Calculated properties

ZnPb2HgTe4 (space group C2/m, monoclinic) (fixed HgSn2ZnTe4 cell) was studied in DFT (r2SCAN), where its N(E) within ~0.2 eV of E_F equals 0.263 states/eV per atom.
Within GFN1-xTB (tight binding), BAl3P3As (space group Pmm2) is found to have a bulk modulus K of 85 GPa.
CuZnBa (space group P-6m2, hexagonal) was studied in DFT (PBEsol), where its formation energy from the elements equals -0.1 eV/atom.
Within hybrid DFT (HSE06), Pt2GeSi (space group Pmn21, orthorhombic) is found to have a calculated band gap E_g of 0.0 eV.
PTeSe (space group C2/m) was studied in PBEsol+D3(BJ), where its N(E) within ~0.2 eV of E_F equals 0.140 states/eV per atom.
HfSnO4 (space group Cmmm) (-0.75% biaxial strain in the (100) plane) was studied in PBEsol on HSE06 bands with spin–orbit coupling, where its isotropically averaged electron mobility μ_e at room temperature equals 180.0 cm² V⁻¹ s⁻¹, its average electron mobility in the strained plane at room temperature equals 181.4 cm² V⁻¹ s⁻¹ and its 300 K electron mobility, perpendicular to the plane of strain equals 177.1 cm² V⁻¹ s⁻¹.
Ta2O5 (space group Cmmm) (+5.4% shear strain between [100] and [010]) was studied in DFT (PBEsol) (remark: doubtful), where its mean phonon thermal conductivity κ_ph at a temperature of 300 K equals 11.26 W/m-K and its orientation-averaged phonon thermal conductivity at room temperature for isotopically pure material equals 11.27 W/m-K. In the lab, Ta2O5 (phase not stated) shows a thermal conductivity of 0.12 W/(m K) (cross-plane, 0.5-2.0 um sputtered film on silicon).
Within DFT (r2SCAN), lutetium disilicate (space group C2/m, monoclinic) (under 12 GPa) is found to have a static relative permittivity of 9.
Within DFT (r2SCAN), AlInCdSe4 (space group I-4, tetragonal) (fixed MgInAlSe4 cell) is found to have an average nearest-neighbor distance of 2.461 Å and an average distance from the Cd site to its 4 nearest neighbors of 2.649 Å.
GaInCuAuTe2Se2 (space group P1, triclinic) was studied in hybrid DFT (HSE06), where its volume per atom equals 27 Å³ per atom.
PbHgCl6 (space group R-3, rhombohedral) was studied in PET-MAD-S 1.6+D3(BJ) (machine-learned potential), where its formation energy from the elements equals -0.8 eV/atom.
post-perovskite MgGeO3 (space group Cmcm) (+1% biaxial strain in the (010) plane) was studied in rigid-ion Morse (force field), where its energy relative to the unstrained structure equals 2.868 meV per atom and its average in-plane stress (tensile positive) equals 4.806 GPa.
Within hybrid DFT (HSE06), AlGaSSe2 (space group Cc, monoclinic) is found to have a calculated band gap E_g of 3.2 eV.
Within DFT (r2SCAN), In2SSe2 (space group Imm2, orthorhombic) is found to have a volume per atom of 29 Å³ per atom.
Hg2CdMg3Se2Te4 (space group P1, triclinic) was studied in DFT (PBEsol) (remark: doubtful: it relaxed to a cell whose proportions differ from the given one's by over 8%), where its volume per atom equals 31 Å³ per atom.
Within hybrid DFT (HSE06), BiHfMg (space group P4/nmm, tetragonal) is found to have a N(E) within ~0.2 eV of E_F of 0.238 states/eV per atom.